Computed values

| Formula | Space group | Case | Theory | Calculated VBM–CBM gap [eV] |
|---|---|---|---|---|
| orthorhombic ZnCdCa2Se2S2 | Pmm2 | 1 + 1 superlattice | WC | 1.5 |